Calculated properties

Crystal; Case; Theory; Remark; Rice-Wang change in cleavage work per impurity atom (negative when embrittling), impurity at its minimum-energy site on either cleaved surface [eV]
Cr segregated at the Σ9 (221)[1-10] symmetric tilt grain boundary in bcc Mo; one segregated atom for every 0.89 nm² of boundary; PBEsol; only its sign in r2SCAN was checked against measurements; 0.92
O at the Σ5 symmetric tilt grain boundary with [001] tilt axis and (310) GB plane in bcc W; one segregated atom for every 0.79 nm² of boundary; PBEsol; only its sign in r2SCAN was checked against measurements; -2.63